cubic Br6Rb2Sn, (111) surface, d_slab = 19.1 Å by PET-MAD-S 1.6 (machine-learned potential) => surface energy γ 0.1 J/m²
GaInSb2 (space group P3m1), (11-20) surface, d_slab = 6.8 Å by DFT-PBEsol (remark: doubtful: it includes the strain energy of another functional's geometry) => surface energy γ 0.5 J/m²